Calculations on a free-standing (111) slab, 0.71 nm thick, of Al<sub>3</sub>Sc (space group Pm-3m, cubic) (conduction along [10-1] at 300 K, 3 atomic planes thick) with DFT (r2SCAN) (remark: not checked against measurements; very sensitive to the Fermi level) yield a ballistic conductance per width of 2.94 G₀/nm, a ballistic conductance per cross-sectional area of 0.321 ×10¹⁵ S/m², a ratio to the bulk's ballistic conductance per area of 0.562 and a ratio to the bulk's conductivity (at the same constant relaxation time) of 0.252.

With RPBE on rescaled r2SCAN geometries, we obtain for a free-standing (110) slab, 0.71 nm thick, of CuAl<sub>2</sub> (space group I4/mcm, tetragonal) (7 atomic layers thick, terminated on each side by Al 0.77 Å above the next Cu plane before relaxation, current in the [1-1-1] direction at 300 K) (remark: not checked against measurements) a ballistic conductance per width of 10.0 G₀/nm, a ballistic conductance per cross-sectional area of 1.08 ×10¹⁵ S/m², a ratio to the bulk's ballistic conductance per area of 1.11 and a ratio to the bulk's conductivity (at the same constant relaxation time) of 0.977.

Calculations on a free-standing (010) slab, 0.72 nm thick, of PtSi (space group Pnma, orthorhombic) (conduction along [100] at 300 K, 4 atomic planes thick) with PBEsol on rescaled r2SCAN geometries (remark: not checked against measurements) yield a ballistic conductance per width (Fermi level shifted by -0.2 eV) of 4.53 G₀/nm, a ballistic conductance per width (Fermi level shifted by -0.1 eV) of 5.16 G₀/nm, a ballistic conductance per width (Fermi level shifted by +0.1 eV) of 4.31 G₀/nm and a ballistic conductance per width (Fermi level shifted by +0.2 eV) of 4.05 G₀/nm.

With PBEsol + non-self-consistent spin-orbit coupling on rescaled r2SCAN geometries, we obtain for a free-standing (111) slab, 1.78 nm thick, of Ir (space group Fm-3m, cubic) (slab of 8 atomic layers, ordered N adlayer (7.8 atoms/nm²) on the top surface, 300 K, transport along [10-1]) (remark: not checked against measurements) a ballistic conductance per width of 30.1 G₀/nm, a ballistic conductance per cross-sectional area of 1.32 ×10¹⁵ S/m², a ratio to the bulk's ballistic conductance per area of 0.679, a ratio to the bulk's conductivity (at the same constant relaxation time) of 0.465 and a ratio to the clean film's ballistic conductance (along the same crystal direction) of 0.798.

Calculations on a free-standing (110) slab, 0.73 nm thick, of Co (space group Fm-3m, cubic) (conduction along [1-10] at 300 K, 6 atomic planes thick) with RPBE on rescaled PBEsol geometries (remark: not checked against measurements) yield a ballistic conductance per width of 12.6 G₀/nm, a ballistic conductance per cross-sectional area of 1.29 ×10¹⁵ S/m², a ratio to the bulk's ballistic conductance per area of 0.811, a ratio to the bulk's conductivity (at the same constant relaxation time) of 0.837 and a share of the ballistic conductance in the majority spin channel of 41 %.

Calculations on a free-standing (100) slab, 0.95 nm thick, of Mo (space group Im-3m, cubic) (conduction along [011] at 300 K, 6 atomic planes thick) with PBEsol on rescaled r2SCAN geometries (remark: not checked against measurements) yield a ballistic conductance per width of 11.6 G₀/nm, a ballistic conductance per cross-sectional area of 0.960 ×10¹⁵ S/m², a ratio to the bulk's ballistic conductance per area of 0.777 and a ratio to the bulk's conductivity (at the same constant relaxation time) of 0.409.

Calculations on a free-standing (111) slab, 0.41 nm thick, of NiAl (space group Pm-3m, cubic) (5-atomic-layer slab, Al termination on both surfaces, 300 K, current ∥ [1-21]) with PBEsol on rescaled r2SCAN geometries (remark: not checked against measurements) yield a ballistic conductance per width (Fermi level shifted by -0.2 eV) of 6.12 G₀/nm, a ballistic conductance per width (Fermi level shifted by -0.1 eV) of 5.60 G₀/nm, a ballistic conductance per width (Fermi level shifted by +0.1 eV) of 4.11 G₀/nm and a ballistic conductance per width (Fermi level shifted by +0.2 eV) of 3.32 G₀/nm.

Calculations on a free-standing (110) slab, 0.63 nm thick, of RhAl (space group Pm-3m, cubic) (conduction along [1-10] at 300 K, 3 atomic planes thick) with DFT (r2SCAN) (remark: not checked against measurements) yield a ballistic conductance per width (Fermi level shifted by -0.2 eV) of 4.55 G₀/nm, a ballistic conductance per width (Fermi level shifted by -0.1 eV) of 5.04 G₀/nm, a ballistic conductance per width (Fermi level shifted by +0.1 eV) of 5.82 G₀/nm and a ballistic conductance per width (Fermi level shifted by +0.2 eV) of 6.74 G₀/nm.